First-principles data

Formula & Space group & System & Functional & Net magnetic moment [μB per atom] \\
\hline
CrRh4NiAl2 & P4/mmm & on the lattice of CrRh4NiGa2 & r2SCAN & 0.64 \\